First-principles data

According to harmonic transition-state theory on optB88-vdW//rev-vdW-DF2, the SiCl<sub>2</sub>N(CH<sub>3</sub>)<sub>2</sub>* fragmentation step giving N(CH<sub>3</sub>)<sub>2</sub>* + SiCl<sub>2</sub>* on a CoSi(100) slab with an Co/Si mixed termination (remark: the same calculation in rev-vdW-DF2 missed its lab check on barriers) has a log10 k<sub>fwd</sub> (s⁻¹) at 200 °C of 5.0, a log10 k<sub>fwd</sub> (s⁻¹) at 300 °C of 6.6, a log10 k<sub>fwd</sub> (s⁻¹) at 400 °C of 7.6 and a base-10 logarithm of the per-site reverse rate constant in s⁻¹ at 300 °C and unit coverages of 10.7. At the harmonic transition-state theory on r2SCAN+rVV10//rev-vdW-DF2 level, the surface reaction CNH<sub>2</sub>_ads → CNH_ads + H_ads on single-crystal Mo(111) (remark: the same calculation in rev-vdW-DF2 missed its lab check on barriers) shows a log10 k<sub>fwd</sub> (s⁻¹) at 200 °C of 5.3, a log10 k<sub>fwd</sub> (s⁻¹) at 300 °C of 6.8, a log10 k<sub>fwd</sub> (s⁻¹) at 400 °C of 7.8 and a base-10 logarithm of the per-site reverse rate constant in s⁻¹ at 300 °C and unit coverages of 0.3. At the harmonic transition-state theory on RPBE//rev-vdW-DF2 level, the reaction Ti(N(CH3)2)(NH)* + H* → Ti(NH)* + HN(CH3)2* on N/Ti-terminated TiN(100) (remark: the saddle is only one stage's, and another may be higher; DFT didn't follow the whole path) shows a log10 of the forward reaction rate per site in s⁻¹ at unit coverages and 200 °C of -0.7, a log10 of the forward reaction rate per site in s⁻¹ at unit coverages and 300 °C of 1.8, a log10 of the forward reaction rate per site in s⁻¹ at unit coverages and 400 °C of 3.5 and a base-10 logarithm of the per-site reverse rate constant in s⁻¹ at 300 °C and unit coverages of 10.0. At the harmonic transition-state theory on r2SCAN+rVV10//rev-vdW-DF2 level, the reaction CF2CCHC(CF2)OH* → CF2CCHC(CF2)O* + H* on Al-terminated θ-CuAl2(001) (remark: the same calculation in rev-vdW-DF2 missed its lab check on barriers) shows a log10 k<sub>fwd</sub> (s⁻¹) at 200 °C of 5.9, a log10 k<sub>fwd</sub> (s⁻¹) at 300 °C of 7.2, a log10 k<sub>fwd</sub> (s⁻¹) at 400 °C of 8.1, a base-10 logarithm of the per-site reverse rate constant in s⁻¹ at 300 °C and unit coverages of -0.1 and a common logarithm of the reaction probability per molecule striking the surface from the gas at 300 °C of 0.0. According to harmonic transition-state theory on r2SCAN+rVV10//rev-vdW-DF2, scission of CHCHCHCHCH* into CHCHCCHCH* and H* on the (100) face of the δ phase of Ni<sub>2</sub>Si terminated by Ni (axes b < a < c) (remark: the same calculation in rev-vdW-DF2 missed its lab check on barriers) has a log10 k<sub>fwd</sub> (s⁻¹) at 200 °C of 6.9, a log10 k<sub>fwd</sub> (s⁻¹) at 300 °C of 8.0, a log10 k<sub>fwd</sub> (s⁻¹) at 400 °C of 8.8 and a base-10 logarithm of the per-site reverse rate constant in s⁻¹ at 300 °C and unit coverages of 4.8. According to harmonic transition-state theory on r2SCAN+rVV10//rev-vdW-DF2, surface decomposition of NbBr<sub>4</sub>* to NbBr<sub>3</sub>* + Br* on the Si termination of NbSi<sub>2</sub>(10-12) (remark: the same calculation in rev-vdW-DF2 missed its lab check on barriers) has a log10 k<sub>fwd</sub> (s⁻¹) at 200 °C of 11.3, a log10 k<sub>fwd</sub> (s⁻¹) at 300 °C of 11.5 and a log10 k<sub>fwd</sub> (s⁻¹) at 400 °C of 11.7. According to harmonic transition-state theory on rev-vdW-DF2, the decomposition of adsorbed Al(CH<sub>3</sub>CH(CH<sub>2</sub>)CH<sub>3</sub>)F to adsorbed AlF and CH<sub>3</sub>CH(CH<sub>2</sub>)CH<sub>3</sub> on the Al/Ni termination of NiAl(110) (remark: this method missed its lab check on barriers) has a log10 k<sub>fwd</sub> (s⁻¹) at 200 °C of 4.1, a log10 k<sub>fwd</sub> (s⁻¹) at 300 °C of 5.5, a log10 k<sub>fwd</sub> (s⁻¹) at 400 °C of 6.6 and a base-10 logarithm of the per-site reverse rate constant in s⁻¹ at 300 °C and unit coverages of 11.4. According to harmonic transition-state theory on optB88-vdW//rev-vdW-DF2, the elementary step CCHCCHC* + * → CHCCHC* + C* on Rh(111) (remark: the same calculation in rev-vdW-DF2 missed its lab check on barriers) has a log10 k<sub>fwd</sub> (s⁻¹) at 200 °C of 1.0, a log10 k<sub>fwd</sub> (s⁻¹) at 300 °C of 3.2, a log10 k<sub>fwd</sub> (s⁻¹) at 400 °C of 4.7 and a base-10 logarithm of the per-site reverse rate constant in s⁻¹ at 300 °C and unit coverages of 2.7. According to harmonic transition-state theory on rev-vdW-DF2, CH<sub>2</sub>CO(a) → CH<sub>2</sub>(a) + CO(a) on the iridium (111) surface (remark: this method missed its lab check on barriers) has a log10 k<sub>fwd</sub> (s⁻¹) at 200 °C of 9.0, a log10 k<sub>fwd</sub> (s⁻¹) at 300 °C of 9.9, a log10 k<sub>fwd</sub> (s⁻¹) at 400 °C of 10.5, a base-10 logarithm of the per-site reverse rate constant in s⁻¹ at 300 °C and unit coverages of 1.1 and a common logarithm of the reaction probability per molecule striking the surface from the gas at 300 °C of 0.0. At the harmonic transition-state theory on r2SCAN+rVV10//rev-vdW-DF2 level, the reaction RuO2* → RuO* + O* on Al-terminated RuAl(100) precovered with 20.5 O per nm² (in-plane cell area 1.07 nm²) (remark: the same calculation in rev-vdW-DF2 missed its lab check on clean surfaces' barriers; the surface itself rearranges; the layer rearranges into a higher form than its reference, and a lower one may exist; an adsorbed state may be short-lived; the layer has a lower arrangement that the search missed; may include a further rebuilding of the surface; no saddle, and the path may rise further) shows a log10 k<sub>fwd</sub> (s⁻¹) at 200 °C of -10.3, a log10 k<sub>fwd</sub> (s⁻¹) at 300 °C of -6.3, a log10 k<sub>fwd</sub> (s⁻¹) at 400 °C of -3.5 and a base-10 logarithm of the per-site reverse rate constant in s⁻¹ at 300 °C and unit coverages of -47.8. At the harmonic transition-state theory on rev-vdW-DF2 level, the reaction CH3C* + O* → CH2C* + OH* on Ru(10-15) (remark: this method missed its lab check on barriers) shows a log10 of the forward reaction rate per site in s⁻¹ at unit coverages and 200 °C of 1.2, a log10 of the forward reaction rate per site in s⁻¹ at unit coverages and 300 °C of 3.1, a log10 of the forward reaction rate per site in s⁻¹ at unit coverages and 400 °C of 4.4 and a base-10 logarithm of the per-site reverse rate constant in s⁻¹ at 300 °C and unit coverages of 2.5. At the harmonic transition-state theory on optB88-vdW//rev-vdW-DF2 level, the surface reaction MoOBr<sub>3</sub>(ads) → MoOBr<sub>2</sub>(ads) + Br(ads) on the Mo/N-terminated (001) plane of β-Mo<sub>2</sub>N (remark: the same calculation in rev-vdW-DF2 missed its lab check on barriers) shows a log10 k<sub>fwd</sub> (s⁻¹) at 200 °C of 10.5, a log10 k<sub>fwd</sub> (s⁻¹) at 300 °C of 10.9, a log10 k<sub>fwd</sub> (s⁻¹) at 400 °C of 11.2 and a base-10 logarithm of the per-site reverse rate constant in s⁻¹ at 300 °C and unit coverages of 11.2. According to harmonic transition-state theory on optB88-vdW//rev-vdW-DF2, CH<sub>3</sub>O* dissociation to HCHO* + H* on the Al<sub>3</sub>Sc(111) surface exposing both Al and Sc (remark: the same calculation in rev-vdW-DF2 missed its lab check on barriers) has a log10 k<sub>fwd</sub> (s⁻¹) at 200 °C of 0.3, a log10 k<sub>fwd</sub> (s⁻¹) at 300 °C of 2.4, a log10 k<sub>fwd</sub> (s⁻¹) at 400 °C of 3.9 and a base-10 logarithm of the per-site reverse rate constant in s⁻¹ at 300 °C and unit coverages of 4.3. According to harmonic transition-state theory on RPBE//rev-vdW-DF2, the reaction CHCHCC(a) → CCHCC(a) + H(a) on PtSi(011), Si termination, b < a < c axis convention has a log10 k<sub>fwd</sub> (s⁻¹) at 200 °C of -7.9, a log10 k<sub>fwd</sub> (s⁻¹) at 300 °C of -4.3, a log10 k<sub>fwd</sub> (s⁻¹) at 400 °C of -1.7 and a base-10 logarithm of the per-site reverse rate constant in s⁻¹ at 300 °C and unit coverages of 3.9. According to harmonic transition-state theory on optB88-vdW//rev-vdW-DF2, SiH<sub>3</sub>CH<sub>3</sub>* → SiH<sub>2</sub>CH<sub>3</sub>* + H* on the Si-terminated tetragonal WSi<sub>2</sub>(112) surface (remark: the same calculation in rev-vdW-DF2 missed its lab check on barriers) has a log10 k<sub>fwd</sub> (s⁻¹) at 200 °C of 7.9, a log10 k<sub>fwd</sub> (s⁻¹) at 300 °C of 8.5, a log10 k<sub>fwd</sub> (s⁻¹) at 400 °C of 8.9, a base-10 logarithm of the per-site reverse rate constant in s⁻¹ at 300 °C and unit coverages of -0.5 and a common logarithm of the reaction probability per molecule striking the surface from the gas at 300 °C of -3.1. At the harmonic transition-state theory on optB88-vdW//rev-vdW-DF2 level, the reaction CH2CCH* → CH2* + CHC* on Si-terminated NiSi2(111) (remark: the same calculation in rev-vdW-DF2 missed its lab check on barriers) shows a log10 k<sub>fwd</sub> (s⁻¹) at 200 °C of -7.3, a log10 k<sub>fwd</sub> (s⁻¹) at 300 °C of -3.5, a log10 k<sub>fwd</sub> (s⁻¹) at 400 °C of -0.8 and a base-10 logarithm of the per-site reverse rate constant in s⁻¹ at 300 °C and unit coverages of 4.3.